crystal  space group  functional  result
HfPdZr  I4mm  r2SCAN meta-GGA  permittivity at 633 nm (ε1) -3.1; permittivity at 633 nm (ε2) 33
SrZrSi3O9  P-6c2  r2SCAN meta-GGA  mean Bader basin volume (Sr) 19.2 Å³; mean Bader basin volume (Zr) 10.0 Å³; mean Bader basin volume (Si) 2.8 Å³; mean Bader basin volume (O) 16.7 Å³
CsLi2TeCl  I4mm  r2SCAN+rVV10  electron density of states mass 0.47 m_e; effective density of conduction states at 300 K 8.2e+18 per cm³; distance to the next conduction band 0.54 eV; hole mass 1.2 m_e; hole density of states mass 7.1 m_e; effective density of valence states at 300 K 4.8e+20 per cm³
Cu3Ni2O6Rh  C2/m  r2SCAN+U  elastic constant (C44) 23.1 GPa; elastic constant (C55) 23.5 GPa; elastic constant (C66) 53.5 GPa; elastic constant (C15) 2.6 GPa; elastic constant (C25) -2.8 GPa; elastic constant (C35) -1.5 GPa